[HSE06 on r2SCAN geometries] InGaZnO4 (amorphous), O atom (bonded to 1 In and 3 Zn at 1.94 to 2.13 Å), defect-free, melt-quenched sample 7 (remark: such values missed their lab check; a learned potential made the glass; the sign means little, as η is near 1): quadrupole coupling C_Q of ¹⁷O = -1.38 MHz